DFT results

[LDA] LiCaAs, (001) film, about 8 Å thick, with Ba for the outermost Ca: calculated lowest direct bandgap = 0.579 eV
[PBEsol] BeCu2Br4 (I-42m), (100) face, 11.2 Å thick layer: calculated lowest direct bandgap = 2.275 eV
[PBEsol] GaBAs2 (P3m1), (11-20) face, 7.3 Å thick layer: calculated lowest direct bandgap = 1.125 eV
[HSE12s] Cs2SeCl6 (Fm-3m), (110) face, 7.3 Å thick layer: calculated lowest direct bandgap = 3.883 eV
[HISS] InAl3As3Sb (Cm), (010) face, 4.2 Å thick layer: calculated lowest direct bandgap = 2.797 eV
[PBEsol] SrSn2Te3 (Pmc21): calculated lowest direct bandgap = 0.342 eV
[HSE06] Al6PAs5 (C2), (100) face, 17.9 Å thick layer: calculated lowest direct bandgap = 1.621 eV
[HSEsol] Sn2SSe3 (R-3m): calculated lowest direct bandgap = 1.197 eV
[HSE06] Mg2Zn3S3Te2 (R3m), (11-20) face, 8.2 Å thick layer: calculated lowest direct bandgap = 3.033 eV
[HSE12] KNaZnO2 (C2/c), (001) face, 6.7 Å thick layer: calculated lowest direct bandgap = 3.357 eV
[HSE06] MgHfO3 (R-3): calculated lowest direct bandgap = 6.798 eV
[HISS] Cd4HgS4Se (Imm2), (010) face, 4.2 Å thick layer: calculated lowest direct bandgap = 2.842 eV
[HLE17] Ag3PSe4 (Pmn21), (100) face, 3.9 Å thick layer: calculated lowest direct bandgap = 1.556 eV
[HSE06+D3] LiO2Cl (P42/ncm), two-dimensional crystal, 3-layer: calculated lowest direct bandgap = 4.562 eV
[r2SCAN+rVV10] AuAlS2 (P2/c), (010) face, 14.1 Å thick layer: calculated lowest direct bandgap = 1.637 eV
[HSE06] BiAsS3 (Pnma): calculated lowest direct bandgap = 1.475 eV
[vdW-DF3-opt1] MoSeTe (P63mc), sheet, 2 layers: calculated lowest direct bandgap = 0.761 eV
[HISS+SOC] CaMg5Se6 (C2/m), (010) surface, 5.9 Å film: calculated lowest direct bandgap = 1.006 eV
[r²SCAN] In4AlN5 (I-4m2), (100) face, 3.4 Å thick layer (remark: doubtful: the cells may differ in a second way, such as a distortion that only some of them made, so their differences needn't come from the stated change): calculated lowest direct bandgap = 1.179 eV
[r2SCAN+rVV10] Pb5SnS6 (C2/m), (010) surface, 18.7 Å film (remark: doubtful: the gap is so narrow that the bands may be crossed or inverted): calculated lowest direct bandgap = 0.049 eV
[r²SCAN] BaAl2Te4 (P4/nbm), (100) face, 8.4 Å thick layer: calculated lowest direct bandgap = 2.511 eV
[HSE06+D3(BJ)] CuAsO2 (P-1), two-dimensional crystal, 1 layer thick: calculated lowest direct bandgap = 3.202 eV, directionally averaged hole effective mass (harmonic mean) = 0.848 m₀
[WC] K2MgGeSe4 (I-42m), (001) face, 10.0 Å thick layer: calculated lowest direct bandgap = 0.529 eV
[N12-SX] MgSeO4 (I-4), (100) face, 10.8 Å thick layer: calculated lowest direct bandgap = 5.532 eV
[r2SCAN+SOC] Ga3Al2N3P2 (R3m), (11-20) face, 6.8 Å thick layer: calculated lowest direct bandgap = 1.339 eV
[HSE06] LiInSi2O6 pyroxene: calculated lowest direct bandgap = 5.816 eV
[HSE06] Ba3ZnN2O (P4/mmm): calculated lowest direct bandgap = 1.314 eV
[HSE06] Na2ThF6 (P321), (10-10) surface, 5.2 Å film: calculated lowest direct bandgap = 8.281 eV
[MS-B86bl] PbBiO2F (P21/m), (100) face, 12.3 Å thick layer: calculated lowest direct bandgap = 2.960 eV
[HSE06+D3(BJ)] Bi4Sb2SeTe8 (Cm), two-dimensional crystal, 1 layer thick: calculated lowest direct bandgap = 1.387 eV
[TASK] TlCdSbCl6 (P312), (11-20) face, 3.4 Å thick layer: calculated lowest direct bandgap = 3.150 eV
[HSE06] In2Ga4As3Sb3 (P31m), (10-10) surface, 12.7 Å film: calculated lowest direct bandgap = 1.192 eV